Calculated properties

According to r2SCAN ΔSCF on r2SCAN+rVV10 geometries, a Sn atom (bonded to 4 Cl, and to O of the surface) of intact adsorbed SnCl4 on OH- and H-passivated Si(100)-2×1 (one of each per dimer, OH lining one side of the row and H the other) (θ = 0.85 nm⁻²) (remark: not checked against measurements; the surface is metastable, as it has a lower form; at best metastable, as a reacted form is lower) has an initial-state part of the Sn 3d5/2 shift (relative to Sn bonded to 4 Cl in gaseous SnCl4) of -0.87 eV.